Calculated properties

Compound & Space group & Method & Band gap with spin-orbit coupling in HSE06 [eV] & Spin splitting at the valence edge in HSE06 [meV] & Linear coefficient of the valence edge's spin splitting in HSE06 [eV Å] & Share of Rashba's pattern in the valence edge's spins in HSE06 [%] & Spin splitting at the conduction edge in HSE06 [meV] & Linear coefficient of the conduction edge's spin splitting in HSE06 [eV Å] \\
\hline
Be$_{6}$Mg$_{2}$Te$_{7}$Se & P$\bar{4}$m2 & HSE06 with spin-orbit coupling & 2.25 & 0.000 & 0.01 & 0.00 & 0.000 & 0.00 \\
Mg$_{4}$As$_{2}$O & I4/mmm & HSE06 with spin-orbit coupling & 1.82 & 0.000 & 0.00 & 0.00 & 0.000 & 0.00 \\